Calculated properties

According to DFT (PBEsol), Ga2SSe2 (I41md) has an onset of strong absorption (10 per μm) of 2.917 eV, a reflectance at 589 nm of 24.20 %, a refractive index at 589 nm of 2.931, an extinction coefficient at 589 nm of 0.115, a refractive index at 193 nm of 1.779 and an extinction coefficient at 193 nm of 2.125.
At the DFT (PBEsol) level, zircon-type ScPO4 (I41/amd) shows a formation energy of -3.03 eV per atom.
At the r²SCAN+D3(BJ) level, BiGaSe (C2/m) shows a calculated band gap of 0.45 eV.
At the TM level, S2Se2TiZr (Pm) (periodic 1/1 multilayer) (remark: doubtful: it includes the strain energy of another functional's geometry) shows a formation energy of -1.40 eV per atom.